reaction Ni(iPr-dad)2* → Ni(iPr-dad)* + iPr-dad* on Ni/Si-terminated NiSi(111) precovered with 2.6 H per nm², 1.54 nm² cell, iPr-dad: 1,4-diisopropyl-1,4-diazabutadiene; harmonic transition-state theory on optB88-vdW//rev-vdW-DF2 (remark: the same calculation in rev-vdW-DF2 missed its lab check on clean surfaces' barriers; the layer rearranges into a higher form than its reference, and a lower one may exist; DFT didn't follow the whole path; the saddle is mainly another motion than the bond's breaking; may be too fast, as any rise to the separated fragments isn't counted); log10(k$_1$/s⁻¹), forward step, T = 200 °C: 1.4; log10(k$_1$/s⁻¹), forward step, T = 300 °C: 3.3; log10(k$_1$/s⁻¹), forward step, T = 400 °C: 4.6
low-cristobalite SiO$_2$(101) (single-silanol coverage: 4.9 nm⁻²), loss peak (mostly the antisymmetric deformation of CH3 bonded to Si) in the infrared difference spectrum (after less before, reacting groups only, field normal to the surface, 20 cm-1 line width) of the step O-SiMe3* + GaMe3 → O-GaMe2* + SiMe4 (earlier: SiMe3(NMe2) binds at O-H and loses NMe2 as HNMe2), 1.6 nm² cell; r2SCAN+rVV10 (remark: such values missed their lab check in r2SCAN+rVV10; the product may have lower forms); harmonic normal-mode frequency: 1466 1/cm
V_O+H near the interface of the HfO$_2$/SiO$_2$/Si(001) stack (model 2), 1.0 Å into the amorphous SiO2 from interface 1, the upper (001) face of Si against SiO2; HSE06 (remark: one site in one model; not checked against measurements); H binding energy at fixed charge state q = +1 (free-atom reference, positive = bound): 4.45 eV; H binding energy at fixed charge state q = 0 (free-atom reference, positive = bound): 2.15 eV; E$_b$ vs. free H atom (E$_F$ = E$_V$ of Si, positive if bound): 2.59 eV; E$_b$ vs. free H atom (E$_F$ at Si midgap, positive if bound): 2.15 eV; hydrogen binding energy referenced to the free atom for a Fermi level at the silicon conduction band edge (positive when bound): 2.15 eV
clean (110) surface of GaP, reaction Zn (adatom) + Ga (top layer) → Zn (top layer) + Ga (adatom) (an adatom's exchange into the top layer), 1.25 nm² cell; r2SCAN+rVV10; net Bader charge of the reacting Zn atom at the saddle point: 0.56 e; net Bader charge of the reacting Ga atom at the saddle point: 0.44 e
monoclinic (P21/c) ZrO2 with N on 3.12% of the anion sites and compensating vacancies on 1.56% of the O sites, clamped to the polar phase's (111) plane at +2% biaxial strain, in its own lowest orientation, Zr32O61N2 cell; r²SCAN (remark: not checked against measurements); total energy relative to the ferroelectric orthorhombic (Pca2_1) film: -16.5 meV per formula unit
reaction Rh(EtCp)(cod)* + O* → Rh(EtCp)* + cyclo[CH(O)CH2CH2CHCHCH2CH2CH]* on Rh(211), cod: 1,5-cyclooctadiene; rev-vdW-DF2 (remark: this method puts whole depositions too far uphill; an adsorbate's ring lies on the surface, and has nearly left its metal); reaction energy at infinite separation of the adsorbed species: -0.86 eV
polar orthorhombic (Pca21) Hf0.75Zr0.25O2 with Sc on 12.5% of the cation sites and compensating vacancies on 3.12% of the O sites, stress-free, one quasi-random Hf21Zr7Sc4O62 cell, uniform polarization reversal with oxygen crossing the cation planes, through Pbcm; PBEsol (remark: the same calculation in r2SCAN+rVV10 missed its lab check; real films switch at far lower fields); ideal coercive field from the steepest point of the switching energy profile, forward: 19.1 MV/cm; backward-switching intrinsic E$_c$, from the steepest gradient of the energy–polarization path: 21.1 MV/cm
ClF$_3$ on Cl-terminated Si(111), all top-layer Si dangling bonds capped by Cl, coverage 0.87 per nm², reacted: split into Cl (on Si), 2 × F (on Si) and SiFCl2 (with Cl2Si from the surface, unbound), 3 Cl-F bonds opened; r2SCAN+rVV10 (remark: not checked against measurements; other products may be lower); reactive adsorption energy E$_{ads}$ vs. gas-phase adsorbate (more negative = stronger binding): -9.09 eV
β-Si3N4(0001) with 6.0 NH2 and 6.0 NH per nm², etch step (*N)Si(OH)3 + H2O(g) + H2O(g) → *NH + H2O(g) + Si(OH)4(g) (H2O breaking the last Si-N back bond, with a second H2O as the proton's relay; once the site has reacted with 2 H2O), 1.50 nm² cell; rev-vdW-DF2//r2SCAN+rVV10 (remark: not checked against measurements); ΔE$_{ads}$ of the co-adsorbed reactant pair (negative if favorable): -1.21 eV; ΔE$_{rxn}$ with reactants and products at infinite separation: -0.03 eV; energy change on forming the adsorbed products from the separated reactants: -1.46 eV; energy to remove the two co-adsorbed product molecules to the gas phase: 1.42 eV
BuSH adsorbed on bare monoclinic ZrO2(-111), coverage 0.75 per nm², intact; r2SCAN+rVV10 (remark: at best metastable, as a reacted form is lower in r2SCAN+rVV10); shortest adsorbate–surface S–Zr distance: 2.82 Å; smallest H-acceptor separation among adsorbate-donated S-H···O hydrogen bonds: 1.91 Å; largest-magnitude change in S-H bond length on adsorption (signed): 0.028 Å
one additional S atom incorporated in an amorphous TiSi matrix, mean over cells, most stable site half filled in equilibrium with ideal triplet S2 gas; RPBE on rescaled r2SCAN geometries (remark: not checked against measurements; a site's energy may be too low, if the glass itself settled; a most stable site has a host atom moved to another place, and a lower one may have been missed; a learned potential made the glass); log₁₀(P$_{gas}$/1 bar) at T = 25 °C: -49.1; log₁₀(P$_{gas}$/1 bar) at T = 100 °C: -37.2; log₁₀(P$_{gas}$/1 bar) at T = 400 °C: -16.3
amorphous GaZnO_x (Ga/Zn = 1/2), O atom (bonded to 1 Ga and 2 Zn; 2.09 Å from the defect) at interstitial H (charge -1; as a hydroxyl; nearest metals Ga at 2.3 Å, Zn at 2.4 Å, Zn at 2.6 Å, Zn at 2.7 Å and Zn at 3.0 Å); LAK on r2SCAN geometries (remark: such values missed their lab check; a learned potential made the glass; metals trap two of the electrons, and in HSE06 such forms are almost never as stable as charge +1; includes a lasting rearrangement of the glass); ¹⁷O quadrupolar coupling constant C_Q: -4.25 MHz
zinc-blende GaP in F$\bar{4}$3m, No. 216, N$_{\mathrm{P}}$-V$_{\mathrm{P}}$, charge -1; r²SCAN; Bader charge of one Ga atom 0.9 Å from the defect center: 0.69 e; Bader charge of one Ga atom 2.5 Å from the defect center: 0.56 e; Bader charge of one Ga atom 2.7 Å from the defect center: 0.97 e; Bader charge of one Ga atom 2.9 Å from the defect center: 0.96 e; Bader charge of one Ga atom 3.0 Å from the defect center: 0.56 e; Bader charge of one P atom 3.0 Å from the defect center: -0.80 e
lone Si ad-atom on Mo(211); r2SCAN+rVV10 (remark: the slab's magnetism may be an artefact); shortest distance to an Mo atom at the most stable adsorption site: 2.48 Å; h$_{ad}$ at the global-minimum site (zero at the clean surface's outermost atom): 1.06 Å; net Bader charge at the lowest-energy adsorption site: -0.54 e; absolute Hirshfeld spin moment of the adatom at its most stable site: 0.00 Bohr magnetons
a regular Si-Si bond with added OH near the interface of Si4O5N2 on Si(001), 1.0 Å into the Si from interface 1; r²SCAN (remark: one site in one model; a lower structure may be missing; the defect moves or rebonds away from this site; the same calculation in HSE06 missed its lab check); Fermi energy relative to the Si VBM at which charge states +1 and -1 are equally stable: 0.66 eV
amorphous Ga-Zn oxide (Ga:Zn = 1:5), Ga atom (bonded to 4 O; 3.45 Å from the defect) at interstitial H (charge -1; as a hydroxyl; nearest metals Zn at 2.3 Å, Zn at 2.5 Å, Zn at 2.8 Å, Zn at 3.0 Å and Zn at 3.4 Å); HSE06 on r2SCAN geometries (remark: such values missed their lab check; a learned potential made the glass; metals trap two of the electrons, and in HSE06 such forms are almost never as stable as charge +1; includes a lasting rearrangement of the glass; the sign means little, as η is near 1); C_Q (e²qQ/h) of ⁷¹Ga: -11.5 MHz
baddeleyite-type HfO$_2$, Sr$_{\mathrm{Hf}}$-Cu$_{\mathrm{i}}$, charge 0, spin 1/2, about C1 symmetry, nucleus: Cu with 4 O at 1.90 to 1.93 Å and 2 Hf at 2.55 Å, part of the defect and with the most spin; DD-PBE0 on HSE06 geometries (remark: transition-metal guests' couplings missed their lab check; the orbital term is left out, and may be large); ⁶³Cu anisotropic hyperfine constant b (A∥ = a + 2b): -249 MHz
amorphous In-Zn oxide (In:Zn = 2:1), metal with a share of the trapped electrons at interstitial H (charge -1; with two electrons trapped on metals); LAK on r2SCAN geometries (remark: such values missed their lab check, which had only other elements; a learned potential made the glass; most sites may ionize in a larger cell; some sites aren't minima in HSE06; most sites include a lasting rearrangement of the glass; most sites are probably less stable than at charge +1); average absolute ¹¹⁵In quadrupole coupling constant C_Q over 49 sites occupied by In: 235 MHz; minimum magnitude of the ¹¹⁵In quadrupolar coupling constant C_Q over 49 In sites: 92 MHz; max. absolute ¹¹⁵In QCC (C_Q, 49 In sites): 451 MHz; ¹¹⁵In C_Q magnitude std. dev. (1σ, 49 In sites): 91 MHz; absolute value of C_Q(¹¹⁵In), averaged over the 10 sites with 3-fold oxygen coordination: 276 MHz; absolute value of C_Q(¹¹⁵In), averaged over the 32 sites with 4-fold oxygen coordination: 236 MHz
a-InGaZnO (In:Ga:Zn = 3:2:1), O atom (bonded to 2 Ga and 2 Zn; to 2 Ga and 1 Zn without the defect; 2.42 Å from the defect) at interstitial H (charge -1; as H on metal; nearest metals Ga at 1.7 Å, Zn at 1.7 Å, Ga at 2.4 Å, In at 2.9 Å and In at 2.9 Å); HSE06 on r2SCAN geometries (remark: such values missed their lab check; a learned potential made the glass; usually not the lowest form at this charge; the sign means little, as η is near 1); ¹⁷O quadrupolar coupling constant C_Q: 4.01 MHz
chlorinated α-Al2O3(0001), with 5.1 terminal Cl and 5.1 bridging OH per nm², band of the antisymmetric Al-O stretch of OH bonded to three Al (7 modes per cell), 1.4 nm² cell; r2SCAN+rVV10 (remark: not checked against measurements); IR intensity per cell with the field normal to the surface: 96 km/mol
zircon-type HfSiO$_4$, N$_{\mathrm{O}}$-N$_{\mathrm{O}}$, charge -1, spin 1/2, about C1 symmetry, nucleus: Hf with 2 N at 2.03 to 2.24 Å and 6 O at 2.15 to 2.36 Å, 2.24 Å from the atom with the most spin; DD-PBE0 on HSE06 geometries (remark: this charge is never the stable one); net spin within the atom's Voronoi cell: -0.020 electrons
gas-phase abstraction by OH from Sc(N(CH$_3$)$_2$)3, giving Sc(CH$_3$NCH$_2$)(N(CH$_3$)$_2$)2 + H$_2$O; PW6B95-D3(BJ)//ωB97X-D3(BJ) (remark: the same calculation in ωB97M-V missed its lab check on activation energies; the saddle lies below the separated products); enthalpic barrier at 298 K from infinitely separated reactants along the doublet reaction path: -217.1 kJ mol⁻¹
oxygen-vacancy–nitrogen complex near the interface of an amorphous HfO$_2$ film on amorphous InGa$_3$Zn$_2$O$_8$, 2.0 Å into the amorphous HfO2 from interface 1; r²SCAN (remark: one site in one model; shallow levels aren't counted; the defect moves or rebonds away from this site; includes a wider rearrangement of the stack; a more oxidized form may be more stable); most stable defect charge state with the Fermi energy at the amorphous InGa$_3$Zn$_2$O$_8$ valence-band edge: 5 e; stable charge q with the Fermi energy at the amorphous InGa$_3$Zn$_2$O$_8$ conduction-band edge: 4 e
HfZrO4 in Pc, Al on Hf's site next to N on O's site, polar orthorhombic phase, Hf and Zr in alternate (001) planes, charge +3, spin 1/2, on the O site with 2 Hf and 1 Zr at a mean 2.11 Å, about C1 symmetry, nucleus: Zr with 7 O at 2.09 to 2.28 Å, 3.19 Å from the atom with the most spin; DD-PBE0 on HSE06 geometries; quadrupolar coupling constant of ⁹¹Zr: -30.7 MHz; net spin within the atom's Voronoi cell: 0.006 electrons
a Si dangling bond (backed by one Ge, one O and one Si) near the interface of HfO2/SiO2 on Si0.75Ge0.25(001) strained to Si, 0.6 Å into the Si0.75Ge0.25 from interface 1, the upper (001) face of Si0.75Ge0.25 against SiO2, total charge -1, reaction: Si-H + H in a bond of the channel → bare Si + H2; r2SCAN + harmonic transition-state theory (remark: one path at one site in one model; the bonds that change differ from those named; only one step of a longer route, starting from an intermediate; only H's modes are counted, with one too many at the saddle; no tunnelling; the same calculation in HSE06 missed its lab check); H/D KIE for the forward step at 125 °C: 2.5; H/D KIE for the forward step at 400 °C: 1.5; hydrogen-to-deuterium isotope effect on the backward reaction rate at 125 °C: 2.9; hydrogen-to-deuterium isotope effect on the backward reaction rate at 400 °C: 1.9
O/Al(111) at a coverage of 7.3 atoms/nm², recoil ejection of O from the surface, kick along the outward normal to the O atom, which has 3 O-Al bonds to the surface and is outermost, 0.83 nm² cell at 0 K, one trajectory after a recoil of 10.56 eV; r2SCAN molecular dynamics; net potential-energy increase ΔE$_p$ after 57.34 fs: 8.44 eV; net potential-energy increase ΔE$_p$ after 72.28 fs: 8.64 eV; net potential-energy increase ΔE$_p$ after 88.89 fs: 8.87 eV
Hf(NH$_3$)Br$_2$* → Hf(HBr)(NH$_2$)Br* on Hf/N-terminated HfN(100); rev-vdW-DF2 (remark: this method puts whole depositions too far uphill); reaction energy at infinite separation of the adsorbed species: 1.43 eV
GaSb (F-43m) with Ge on 3.12% of the Ga sites (5.5×10²⁰ cm⁻³), periodic array of neutral dopants, at the undoped r2SCAN+rVV10 lattice; r²SCAN (remark: rough, as the carriers share unlike valleys); mean lattice strain Δa/a on cell relaxation: 0.150 %; linear lattice dilation per unit dopant density: 2.73 Å^3
isolated Pt adatom at a close-packed step edge of Nb(110); PBEsol; relative energy of the lower-edge step site (terrace = 0): -0.600 eV
fluorine incorporated in place of oxygen in the amorphous InGaZnO$_4$ network, charge +1, as a fluoride ion, with F bonded to Zn at 2.12 Å, Ga at 2.21 Å, In at 2.22 Å; r²SCAN (remark: a learned potential made the glass); highest harmonic frequency from a partial Hessian of the defect atoms only: 327 1/cm; QTAIM charge of that F atom: -0.79 e
gas-phase formation of TaH$_2$Cl$_3$ and HCl from TaHCl$_4$ and H$_2$ by protonolysis; r2SCAN-D4//ωB97X-D3(BJ) (remark: the same calculation in ωB97M-V missed its lab check on transition metals' reaction enthalpies); ΔH of reaction at 298 K: 143.3 kJ mol⁻¹
substrate-free film of 8 cation planes cut parallel to (100) from a halite-type GaN crystal (Fm-3m), 2×2 cell, with 3 H2O taken up on each face per 36 Å² cell; LDA on r2SCAN+rVV10 geometries (remark: not checked against measurements; it may have no barrier to the lower form; only metastable); energy above the bulk hexagonal wurtzite phase (P63mc) plus free H$_2$O at 0 K: 673.4 meV per cation